An F atom (bonded to C, and to Ti of the surface; F-C 1.33 Å, F-surface Ti 2.41 Å) of intact adsorbed hexafluorobutadiene on bare TiSi2 (001) substrate (C54 phase) (surface concentration Γ = 0.64 nm⁻²) was studied in RPBE ΔSCF on r2SCAN+rVV10 geometries (remark: its lab check passed, but had no case like this; the thin slab distorts; the surface is metastable, as it has a lower form; at best metastable, as a reacted form is lower), where its F 1s core-level binding energy relative to E_F (calibrated against one experimental peak) equals 688.95 eV.

InP:Bi (F-43m, [Bi] = 1.2×10²¹ cm⁻³, 6.25% of the P sublattice) (ordered doping with neutral centers, lattice parameters constrained to undoped r2SCAN+rVV10 values, excluding spin-orbit coupling) was studied in DFT (r2SCAN) (remark: not checked against measurements), where its CB velocity ratio (doped/undoped, corrected for zone folding, at the E_F expected for 1 e⁻ per dopant) equals 1.02, its conduction-band unfolding weight at the nominal Fermi energy for one electron per impurity equals 87 %, its contribution of bismuth orbitals to the conduction band at the hypothetical Fermi surface for one electron per dopant equals 1.2 % and its projection of the pristine host conduction band onto the atom the dopant replaces, at the Fermi energy assuming one electron per dopant equals 2.6 %.

oxygen vacancy in W(110)/a-HfO2/W(110) stack (in a-HfO2, 5.8 Å from the outermost atomic plane of the electrode at interface 1, coordinated by 4 Hf, 8.8×10¹³ cm⁻²) was studied in hybrid DFT (HSE06) (remark: one site in one model; not checked against measurements), where its formation energy at the Fermi energy of the electrode, using the O2 molecule as the chemical potential reference equals 5.85 eV, its energy change on transferring O from this site to an interstitial site within the gate metal (negative if favorable) equals 6.37 eV and its energy change on moving this site's O atom to the closer interface (negative if energetically favorable) equals 1.48 eV.

Pca2₁ Hf0.5Zr0.5O2 with 6.25% Ti on the cation sites (biaxially strained (-1%) (001) film, single Hf15Zr15Ti2O64 SQS, coherent polarization reversal by exchange of the polar and nonpolar spacer layers) was studied in HSE06 on r2SCAN+rVV10 geometries, where its computed band gap E_g (at the transition state) equals 4.83 eV.

Ti solute at the Σ5(310)[001] STGB in fcc Al (1 solute atom per 1.01 nm²) was studied in DFT (r2SCAN) (remark: not checked against measurements; may depend on the cell's size), where its solute segregation energy at the fracture surface, lowest-energy site of both surfaces, relative to a substitutional site in bulk Al (negative means attraction to the surface) equals -0.06 eV.

interstitial O at a Σ17 61.9° (1 -5 5)/(-7 -1 1) asymmetric GB in bcc Mo (position 26 in the MLIP stability order of 60 sites (most stable = 1), coverage of 0.71 solute atoms per nm²) was studied in LAK + Landauer transport (remark: the same calculation in r2SCAN missed its lab check on pure metals' clean boundaries), where its increase in resistance-area product over the clean boundary equals 0.075 fΩ m², its Sharvin-corrected specific resistance equals 1.10 fΩ m², its electron reflection coefficient R (mean), (1 -5 5) side incidence equals 54.9 %, its electron reflection coefficient R (mean), (-7 -1 1) side incidence equals 57.4 % and its Landauer conductance divided by cross-sectional area equals 0.5105 ×10¹⁵ S/m².

Within DFT (r2SCAN), a Ga atom (neighbours O at 1.82, 1.85, 1.89 and 1.95 Å; nearest metal Ga at 3.03 Å; 2.82 Å from the defect) at interstitial H (charge 0; as H on metal; nearest metals Zn at 1.7 Å, Ga at 2.2 Å, Zn at 2.8 Å, Ga at 2.8 Å and Ga at 3.0 Å) in InGaZnO4 with an amorphous structure (remark: a learned potential made the glass; this form is never the stable one in HSE06) is found to have a s-orbital spin population in the atom's PAW sphere of -0.003 electrons, a p-projected spin density integrated over the atomic PAW sphere of -0.003 electrons and a d-orbital spin population in the atom's PAW sphere of 0.002 electrons.

A surface Ni atom (bonded to H, 6 Al and 4 Ni, and to Si of the adsorbate; level with the adsorbate-free surface's top heavy atom; one of 2 alike) beside reacted trisilylamine (split into H7NSi3 (on Al and Ni) and 2 × H (on Ni)) on clean NiAl(110) surface (surface concentration Γ = 1.08 nm⁻²) was studied in RPBE ΔSCF on r2SCAN+rVV10 geometries (remark: its lab check passed, but had no case like this; other products may be lower), where its Ni 2p3/2 core-level binding energy relative to E_F (calibrated against one experimental peak) equals 853.10 eV and its Ni 2p3/2 core-level shift with respect to the substrate line equals 0.23 eV.

the gas-phase dissociative ionization e⁻ + InMe2(GeH3) → InMe(GeH3)⁺ + CH3 + 2 e⁻ was studied in B2GP-PLYP-D3(BJ)//ωB97X-D3(BJ) (remark: not checked against measurements), where its reaction threshold energy from thermochemistry at 0 K equals 8.45 eV.

the gas-phase dissociative ionization e⁻ + SiHCl3 → SiHCl2 + Cl⁺ + 2 e⁻ was studied in r2SCAN-D4//ωB97X-D3(BJ) (remark: not checked against measurements), where its reaction threshold energy from thermochemistry at 0 K equals 17.63 eV.

Interstitial He diffusion in tetragonal copper dialuminide (CuAl2) in I4/mcm, #140 was studied in RPBE on rescaled r2SCAN geometries (remark: not checked against measurements), where its migration energy for three-dimensional diffusion excluding zero-point energy equals 1.00 eV and its E_m for 3D diffusion (incl. r2SCAN ZPE) equals 0.98 eV.

Zr-doped InGaZnO4 (R3m, 11.1% of In sites substituted, 1.4×10²¹ cm⁻³) (Ga and Zn ordered into separate layers, periodic impurities in the neutral charge state, lattice vectors from r2SCAN before doping, SOC off) was studied in TASK on r2SCAN geometries (remark: not checked against measurements), where its ratio of free-electron concentration to dopant concentration equals 1.

The (B_{Si}–F_{i}) defect complex in α-quartz silicon(IV) oxide (C1 geometry, q = -1) was studied in PBEsol at r2SCAN's lattice, where its mean B–O distance (defect B to 3 O neighbours) equals 1.370 Å and its fluorine–silicon bond distance in the defect center equals 1.647 Å.

Pca2₁ Hf0.5Zr0.5O2 with 6.25% Ce on the cation sites (σ = 0, single SQS configuration, Hf15Zr15Ce2O64) was studied in DFT (r2SCAN), where its unit-cell dimension a equals 5.286 Å, its b lattice parameter equals 5.078 Å and its c-axis length equals 5.106 Å.

Zn_{La} in hexagonal lanthanum sesquioxide (net spin moment: 2 μB for charge +1, 1 μB for charge 0) was studied in hybrid DFT (HSE06) (remark: the same atoms are lower as another defect; the host itself traps this carrier about as well), where its (+/0) defect level above the top of the valence band equals 0.64 eV and its (+/0) defect level below the bottom of the conduction band equals 4.60 eV.

Within HSE06 on r2SCAN geometries, an O atom (bonded to 1 Ga and 3 Zn; 3.56 Å from the defect) at interstitial H (charge +1; as a hydroxyl; nearest metals Ga at 2.4 Å, Zn at 2.4 Å, Ga at 2.6 Å, In at 2.9 Å and Ga at 3.1 Å) in In-Ga-Zn oxide (amorphous, 1:3:6 metal atomic ratio) (remark: such values missed their lab check; a learned potential made the glass) is found to have an electric quadrupole coupling constant C_Q of the O-17 nucleus of -2.26 MHz.